Simulation summary

Within r2SCAN+rVV10, rhombohedral TiHgO$_{3}$ (space group R3c, rhombohedral) is found to have a bulk modulus K of 168 GPa.
Interstitial H in Dy3Ni6Al2 (space group Im-3m) was studied in r2SCAN meta-GGA (remark: 4f moments left out), where its binding energy (BE) of one additional H atom equals 1.06 eV, its V(host + one H atom) − V(host) equals -2.5 Å3 and its difference in total cell magnetic moment (with minus without one interstitial H atom) equals 0.00 μ_B.
Within r2SCAN meta-GGA, YBeSiN3 (space group Cc) is found to have a magnetization M of 0.00 μB/atom.
NiRh3 (space group Pmmn) was studied in r2SCAN meta-GGA, where its volume per atom equals 13.2 Å^3/atom.
Within r2SCAN meta-GGA, a neutral In monovacancy in Ti$_{3}$Cr$_{2}$InN$_{4}$ (space group P6$_{3}$/mmc, hexagonal) (In-rich) is found to have a formation energy E$_{f}$ of 1.28 eV.
A neutral Ti monovacancy in Co$_{2}$Ti$_{4}$Ge$_{3}$ (space group Amm2, orthorhombic) (Ti-rich) was studied in r2SCAN meta-GGA, where its formation energy E$_{f}$ equals 1.58 eV.
Within r2SCAN meta-GGA, GaCuBa (space group C2/m, monoclinic) is found to have a magnetization M of 0.00 μB/atom.
Be$_{31}$CaTe$_{32}$ (space group P$\bar{4}$3m, cubic) was studied in r2SCAN meta-GGA, where its magnetization M equals 0.00 μB/atom.
Within HSE06 hybrid DFT, ZnO (space group P3m1, trigonal) is found to have a calculated energy gap of 2.42 eV. As measured, ZnO (phase not stated) has a band gap of 3.35 eV (bulk, listed as optical band gap).
Re10OsC3N2 (space group P3m1) was studied in r2SCAN meta-GGA, where its theoretical density equals 18.87 g/cm3, its energy relative to the most stable decomposition products equals 19 meV/atom, its cohesive energy E$_{c}$ equals 7.32 eV atom⁻¹ and its DOS at the Fermi level equals 0.32 per eV per atom.
Within r2SCAN meta-GGA, the (10$\bar{1}$0) facet of CaBa$_{3}$KB$_{3}$N$_{6}$ (space group R$\bar{3}$m, rhombohedral) is found to have a specific surface energy of 1.89 J/m².
Within r2SCAN+rVV10, Pb3Mg2Se5 (space group R-3m) is found to have a bulk modulus K of 59 GPa.
TaHf$_{2}$Ba$_{3}$KO$_{10}$ (space group P4/mmm, tetragonal) was studied in r2SCAN meta-GGA, where its enthalpy of formation equals -3.36 eV atom⁻¹.
Within r2SCAN meta-GGA, GeSi35C36 (space group P3m1) is found to have an enthalpy of formation of -0.26 eV atom⁻¹.
MoPo$_{2}$ (space group P6$_{3}$/mmc, hexagonal) was studied in r2SCAN+rVV10, where its area-normalized exfoliation energy equals 24.5 meV/Å², its depth of the highest occupied state below the vacuum level in an isolated layer equals 4.51 eV, its areal magnetization of an isolated monolayer equals 0 μB per nm², its calculated monolayer E$_{g}$,dir − E$_{g}$ equals 0.00 eV and its calculated band gap increase from bulk to freestanding monolayer equals 0.28 eV.
Within HSE06 hybrid DFT, Be$_{3}$Cd$_{2}$Se$_{4}$S (space group Cmc2$_{1}$, orthorhombic) is found to have a calculated direct gap E$_{g}$^dir of 3.27 eV and a calculated band gap with SOC of 3.17 eV.